DFT results

r2SCAN+rVV10 predicts that one adsorbed Cu atom at a B-type step (triangular microfacet) of Cu(111) with an alternating Cu–W step edge (remark: this method missed its lab check on barriers; the added element's arrangement is assumed) has a hopping barrier on the upper terrace of 0.049 eV, a barrier for descending the step by a hop, from its upper edge of 0.284 eV, a Ehrlich-Schwoebel barrier by a hop (descent saddle less terrace saddle) of -0.012 eV, a barrier for descending the step by exchange, from its upper edge of 0.001 eV and a Ehrlich-Schwoebel barrier by exchange (descent saddle less terrace saddle) of -0.296 eV.